Calculated properties

- O2 Rb1 Sc1 (P63/mmc), at 3 gigapascals: LDA theoretical band-gap energy 3.35 eV
- F6 Mn1 Rh1 (R-3): r2SCAN (remark: not the ground state) theoretical band-gap energy 0.00 eV
- Ga4Ge4TeS3 (Pm): HSE06 theoretical band-gap energy 0.73 eV
- Be1 O4 Zn3 (I-42m), at 5 gigapascals: DD-PBE0 theoretical band-gap energy 4.26 eV
- Hf2TaV3N6 (R32), on the lattice of Hf2TaNb3N6: PBEsol+DMFT theoretical band-gap energy 0.00 eV
- Y2Pt2In (Immm): mBEEF theoretical band-gap energy 0.00 eV
- Ag1 Cu5 (P-62m), fixed AgZn5 cell: r2SCAN theoretical band-gap energy 0.00 eV
- Cs2BaPtO4 (I-4m2): HSE06 (remark: doubtful) theoretical band-gap energy 0.50 eV
- Al2 Po1 S4 (I4/m): r2SCAN theoretical band-gap energy 2.00 eV
- lanthanum diarsenide (P21/c): r²SCANh theoretical band-gap energy 0.57 eV
- cubic CaZrF6 (Fm-3m): DD-RSH-CAM theoretical band-gap energy 14.41 eV
- Rb3Ag2I5 (Immm): PBEsol theoretical band-gap energy 1.96 eV